| formula | space group | case | method | remark | result |
|---|---|---|---|---|---|
| diamond-cubic Ge | No. 227 | interstitial B | HSE06 | a lower state may be missing; the guest may have taken a host atom's site; a further charge may be stable; this method missed its lab check | most positive stable charge state 1 e |
| ordered GeSe0.75S0.25 | No. 2 | As dopant on a Ge site, chemically ordered alloy, 2i lattice site, coordination shell of 1 S and 2 Se with mean radius 2.53 Å | DD-RSH-CAM | this method missed its lab check | most positive stable charge state 1 e; minimum stable charge q_min -1 e |